Simulation summary

A neutral interstitial lithium atom ($\mathrm{Li_{i}}$) in Ga$_{5}$AlAs$_{6}$ (Pm, #6) (pure-element reservoirs, 24-atom supercell) was studied in PBEsol+D3(BJ) (remark: doubtful: it includes the strain energy of another functional's geometry), where its defect formation energy equals -0.07 eV. Within PET-OMAD-S (machine-learned potential), a neutral Au vacancy in LaAuAl3 (I4mm) (25-atom cell, from the pure elements) is found to have a defect formation energy of 2.25 eV.